| formula | symmetry | method | remark | formation energy [eV per atom] |
|---|---|---|---|---|
| HfZrGe2O8 | Cmm2 | LDA | doubtful: it includes the strain energy of another functional's geometry | -2.87 |